First-principles data

beta-Si3N4 [P63/m], Pt on Si's site, charge +1, spin 1/2, about Cs symmetry, nucleus: Si with 4 N at 1.72 to 1.75 Å, 2.98 Å from the atom with the most spin, mean of 2 alike by r2SCAN on HSE06 geometries (remark: the isotropic part lacks core polarization) => Fermi-contact hyperfine coupling a for silicon-29 -6.40 MHz, anisotropic ²⁹Si hyperfine constant b (A∥ = a + 2b) -0.82 MHz
baddeleyite (zirconium(IV) oxide), substitutional Te impurity at the O site (Te$_\text{O}$), 3-fold Zr-coordinated O site, mean distance 2.09 Å, total magnetic moment 0 μB for q = +8 and 1 μB for q = +7 by HISS (remark: it has rearranged away from the named sites; one charge is never the lowest (negative U); an unsure charge correction; one vibration describes it poorly; the host also self-traps holes; such barriers missed their lab check, and real ones can be far lower) => classical activation energy for hole capture at charge +7, from the CC diagram 0.00 eV, Marcus barrier for hole capture in charge state +7 0.00 eV
gas-phase dissociative electron attachment e⁻ + AlMe2Et → AlMeEt + CH3⁻ by PBE0-D3(BJ)//ωB97X-D3(BJ) (remark: not checked against measurements) => 0 K thermochemical threshold energy 3.44 eV
clean Mo(110) surface, N atom (in C8H24N4Ta; bonded to 2 C and Ta; one of 2 alike) of reacted Ta(NMe2)5 (split into C8H24N4Ta (on Mo) and C2H6N (on Mo)), surface coverage 0.89 nm⁻² by r2SCAN on r2SCAN+rVV10 geometries (remark: other products may be lower) => Bader charge on N in the ground state -1.22 e, range of initial-state N 1s core-level shifts among like atoms (max − min) 0.21 eV
gaseous AlMe2Br, name: bromodimethylaluminium by ωB97M-V//ωB97X-D3(BJ) => Al 3p weight in the excess-electron MO of the relaxed anion 45 %, Al 3s weight in the excess-electron MO of the relaxed anion 22 %, C 2p weight in the excess-electron MO of the relaxed anion 6 %, Br 4p weight in the excess-electron MO of the relaxed anion 6 %, H 1s weight in the excess-electron MO of the relaxed anion 6 %, share of the attached electron's orbital in the relaxed anion not accounted for by the isolated atoms' occupied shells 12 %
clean W(110) surface, reaction [C5H14NSi]* + TaCl5 → Cl* + [C5H14NSi]TaCl4* at a full inhibitor layer of (dimethylamino)trimethylsilane (bound by SiMe3(NMe2) → SiC5H14N* + ½ H2; 2.0 per nm²), A = 1.48 nm² per cell by optB88-vdW//r2SCAN+rVV10 (remark: not checked against measurements; other bonds change too) => ΔE, separated reactants → adsorbed products -1.79 eV
TiOF → TiO + F (gas phase) by PBE0-D3(BJ)//ωB97X-D3(BJ) (remark: not checked against measurements) => D_0 5.68 eV
bare Mo(110) versus AlN(0001), with NH2 on three in four of the top Al atoms and NH3 on the rest, initial uptake of MoCl5 after the inhibitor bis(dimethylamino)dimethylsilane (100 Pa; a layer with a one-molecule gap in each cell wherever it stays), precursor at 10 Pa by transition-state theory on rev-vdW-DF2//r2SCAN+rVV10 (no better than guessing on published processes) (remark: this method missed its lab check on sticking probabilities; first steps on ideal surfaces, not a film's selectivity; this approach missed its lab check on selectivity; uptake on AlN may be too low; uptake on Mo(110) is rough) => log10[uptake rate on Mo(110) / uptake rate on AlN] at 250 °C 4.6, log10[uptake rate on Mo(110) / uptake rate on AlN] at 400 °C 4.7, log10[uptake rate on Mo(110) / uptake rate on AlN] at 550 °C 4.7
Cu(111) slab, initially bare, with Br surface coverage of 13.7 atoms per square nanometre, surface area of 0.66 nm² per cell by r2SCAN+rVV10 (remark: a rebuilt layer, which a real surface needn't reach; from a provisional projection) => mean ICOHP per Br-Cu bond, added Br with 2 Cu neighbors -1.92 eV, ICOBI_avg (Br–Cu) for added Br with 2 Br–Cu bonds 0.32
polar orthorhombic (Pca21) Hf$_{0.5}$Zr$_{0.5}$O$_{2}$ with Y on 6.25% of the cation sites and compensating vacancies on 1.56% of the O sites, film orientation (111), biaxial strain +2%, one Hf$_{15}$Zr$_{15}$Y$_{2}$O$_{63}$ SQS, switching path: uniform, polar ↔ spacer layer swap by r2SCAN (remark: not checked against measurements) => transition-state energy for polarization switching, relative to the initial polar state 26.5 meV per formula unit, ΔE between final and initial polarization states, E$_{final}$ − E$_{initial}$, with dopants kept on their original sites 7.4 meV per formula unit, P$_{sp}$ (half the switching charge along c) 40.4 μC cm⁻²
amorphous In-Zn mixed oxide with a molar In-to-Zn ratio of 1:1, Zn atom (bonded to 5 O at 1.98 to 2.30 Å), pristine, quenched model 2 by HSE06 on r2SCAN geometries (remark: such values missed their lab check; a learned potential made the glass; the sign means little, as η is near 1) => ⁶⁷Zn C_Q -15.0 MHz
gaseous COBr, name: bromooxocarbon by ωB97M-V//ωB97X-D3(BJ) => cation relaxation energy (E$_{relaxed}$ − E$_{neutral}$ geometry) -1.89 eV, E⁻(R$_{anion}$) − E⁻(R$_{neutral}$) for an anion made of weakly interacting fragments -1.36 eV
(11-20)-oriented 180° domain wall in AgI with the wurtzite structure, armchair-type inversion domain boundary, (0001) biaxial strain +3% by r2SCAN+rVV10 => mean Ag bond length in the bulk-like region of a domain 2.845 Å, mean bond length of Ag at the wall 2.864 Å, mean Ag bond length at the transition state for domain-wall motion 2.847 Å
HfZrO4 [P-1], Na on Hf's site, an ordered alloy by HSE06 (remark: the host's gap may be too narrow) => trap level E$_{t}$ − E$_{v}$ (1+/0) 0.78 eV, trap depth E$_{c}$ − E$_{t}$ (1+/0) 4.67 eV, trap level E$_{t}$ − E$_{v}$ (0/1-) 1.47 eV, trap depth E$_{c}$ − E$_{t}$ (0/1-) 3.98 eV, trap level E$_{t}$ − E$_{v}$ (1-/3-) 1.66 eV, trap depth E$_{c}$ − E$_{t}$ (1-/3-) 3.79 eV
the reaction RuF3* → RuF2* + F* on Ru(0001) by optB88-vdW//rev-vdW-DF2 (remark: this method puts whole depositions too far uphill) => reaction energy relative to isolated adsorbed species, without coadsorbate interactions 0.03 eV
Si–Ge bond cleavage in Si(GeH$_{3}$)(OH)$_{2}$-GeH$_{3}$ (SiGe cluster model) by OH⁻ and N(CH$_{3}$)$_{4}$⁺ in aqueous solution, reactants plus 3 explicit H2O, preformed etchant complex conc. 1 M, associative mechanism by PBE0-D3(BJ)/SMD//B3LYP-D4 (remark: this method missed its lab check; ωB97M-V's barriers for Ge and SiGe are far above those from measured etch rates) => maximum Gibbs energy rise from the reactants or any minimum to a later transition state at 25 °C 57.3 kJ/mol, log10 of the Eyring rate constant per bond (s⁻¹) at 25 °C and 1 M preassociated etchant 2.8
amorphous In-Ga-Zn oxide (In:Ga:Zn = 2:1:2), O atom (bonded to 2 In and 1 Ga at 1.86 to 2.05 Å), defect-free, quenched sample 1 by LAK on r2SCAN geometries (remark: such values missed their lab check; a learned potential made the glass) => ¹⁷O quadrupole coupling constant (C_Q) 4.94 MHz
rearranged form of bare C54-TiSi2(001), after adsorbing 7.7 Cl per nm², removal of one surface atom as TiCl(g), surface area of 1.57 nm² per cell by rev-vdW-DF2//r2SCAN+rVV10 (remark: not checked against measurements; a rebuilt layer, which a real surface needn't reach; an upper bound) => removal energy of the most easily removed site found, with surface species providing any ligands 6.26 eV
breakdown of Co(CH$_{2}$CHCH$_{2}$)(CO) already adsorbed on Al/Co-terminated CoAl(110) into Co(CO)* and CH$_{2}$CHCH$_{2}$* by harmonic transition-state theory on r2SCAN+rVV10//rev-vdW-DF2 (remark: the same calculation in rev-vdW-DF2 missed its lab check on barriers; a structure isn't fully relaxed; the energy of spin polarization is rev-vdW-DF2's; may be too high, as its change with spin is borrowed; the slab's lower magnetic state isn't used) => decadic logarithm of the forward rate coefficient in s⁻¹ at 200 °C 2.1, decadic logarithm of the forward rate coefficient in s⁻¹ at 300 °C 4.3, decadic logarithm of the forward rate coefficient in s⁻¹ at 400 °C 5.7
bare, unpassivated (110) RuAl, surface Al atom (bonded to 6 Ru and 3 Al, and to F of the adsorbate; level with the adsorbate-free surface's top heavy atom) beside reacted SiF4 (split into F3Si (on Ru) and F (on Al and Ru)), surface coverage 1.00 nm⁻² by r2SCAN ΔSCF on r2SCAN+rVV10 geometries (remark: its lab check passed, but had no case like this; other products may be lower) => Al 2p3/2 binding energy shift relative to the substrate peak 0.78 eV, initial-state Al 2p3/2 chemical shift referenced to the substrate signal 0.70 eV, relaxation contribution to the Al 2p3/2 chemical shift with respect to the substrate peak 0.08 eV
the aqueous oxidation of the Ge-Ge bond of Ge(GeH3)3-GeH3 (a cluster model of germanium) by H2O2, 3 further explicit waters, etchant at 1 mol/L, one-step oxidation by ωB97M-V/SMD//B3LYP-D4 (remark: this method missed its lab check) => electronic energy change on forming the reactant complex from the isolated reactants -26.5 kJ/mol, electronic energy of the post-reactive complex measured from the reactants at infinite separation -372.6 kJ/mol
wurtzite cadmium(II) selenide, substitutional La impurity at the Cd site (La$_\text{Cd}$) by r2SCAN+rVV10 => nearest-neighbour La–Se distance, charge state +1 2.84 Å, displacement of La from the lattice site in charge state +1 0.48 Å
ionizing collision of an electron with a free CN molecule yielding N + C⁺ + 2e, parent molecule: cyano radical by ωB97M-V//ωB97X-D3(BJ) (remark: not checked against measurements) => 0 K thermochemical threshold energy 18.77 eV
Ca-doped antipolar orthorhombic Pbca HfO$_{2}$ with 3.12% Ca on the cation sites and 1.56% charge-compensating O vacancies on the O sites, on a (001) polar-phase template at -3% epitaxial strain, in its own energetically favored orientation, one Hf$_{31}$CaO$_{63}$ quasirandom configuration by r2SCAN (remark: not checked against measurements) => smallest pseudocubic lattice constant 4.883 Å, median of the three pseudocubic lattice parameters 5.093 Å, length of the longest pseudocubic cell edge 5.285 Å
a-Ga$_{2}$O$_{3}$, O atom (bonded to 3 Ga; 2.69 Å from the defect) at interstitial H (charge -1; as a hydroxyl; nearest metals Ga at 2.3 Å, Ga at 2.5 Å, Ga at 2.6 Å, Ga at 2.9 Å and Ga at 3.2 Å) by LAK on r2SCAN geometries (remark: such values missed their lab check; a learned potential made the glass; metals trap two of the electrons, and in HSE06 such forms are almost never as stable as charge +1; includes a lasting rearrangement of the glass) => ¹⁷O quadrupole coupling constant (C_Q) 5.48 MHz
HF-mediated Si–N bond scission in the SiCN model cluster Si(NH$_{2}$)$_{3}$-N(CH$_{3}$)$_{2}$ in water, 3 additional explicit water molecules, 1 M etchant, associative mechanism by ωB97M-V/SMD//B3LYP-D4 (remark: this method missed its lab check; ωB97M-V's Si-N barriers are far below those from measured etch rates) => maximum Gibbs energy rise from the reactants or any minimum to a later transition state at 25 °C 23.4 kJ/mol, per-bond log10 TST rate (rate in s⁻¹) for 1 M etchant at T = 25 °C 8.7
an isolated pair of neutral Ga and Sn atoms, lowest electronic state found, spin-unrestricted by scalar-relativistic r2SCAN => expectation value of the total spin-squared operator S² at r = 2.2 Å 3.75, expectation value of the total spin-squared operator S² at r = 2.4 Å 3.76
YNiSn [Pnma], structure optimized with r2SCAN, axes chosen so that c > a > b by LAK => (ρ₀λ)_a, constant mean free path 21.9 ×10⁻¹⁶ Ω m², product of bulk resistivity and electron mean free path for current along b, with constant mean free path 11.9 ×10⁻¹⁶ Ω m², (ρ₀λ)_c, constant mean free path 24.8 ×10⁻¹⁶ Ω m², resistivity × mean free path (constant MFP, based on direction-averaged conductivity) 17.7 ×10⁻¹⁶ Ω m²
NiAl(110) slab, initially bare, with S surface coverage of 17.3 atoms per square nanometre, reaction H2S(g) → S(surface) + H2(g), surface area of 0.92 nm² per cell by rev-vdW-DF2//r2SCAN+rVV10 (remark: r2SCAN+rVV10 missed its lab check; a rebuilt layer, which a real surface needn't reach; r2SCAN+rVV10's magnetism here may be an artefact) => mean energy of reaction for building up this coverage from zero -1.11 eV
intermediate in the gas-phase exchange of ligands between NbF$_{5}$ and AlI$_{3}$ to give NbF$_{4}$I and AlFI$_{2}$, singlet spin state, old bonds retained alongside the new by PW6B95-D3(BJ)//ωB97X-D3(BJ) (remark: not checked against measurements) => H$_{rel}$ (298 K, separated reactants as zero) -103.2 kJ/mol
formation of [Cu(C$_{6}$H$_{12}$NO$_{4}$)(H$_{2}$O)] and 3 H$_{2}$O from [Cu(H$_{2}$O)$_{4}$]⁺ and C$_{6}$H$_{12}$NO$_{4}$⁻ in aqueous solution, ligand, in any protonation state: bicinate by ωB97M-V/SMD//B3LYP-D4 with no outer waters (remark: this method missed its lab check; the method's mean absolute error on like measurements is 8.1 log units) => log₁₀ K$_{bind}$ (25 °C) 10.7, standard reaction Gibbs energy at 25 °C -61.2 kJ/mol
reaction Sc(CH3NCH2)(N(CH3)2)* → Sc(N(CH3)2)* + CH3NCH2* on Al/Sc-terminated Al3Sc(111) by optB88-vdW//rev-vdW-DF2 (remark: the same calculation in rev-vdW-DF2 missed its lab check) => forward activation barrier from the adsorbed reactant 1.00 eV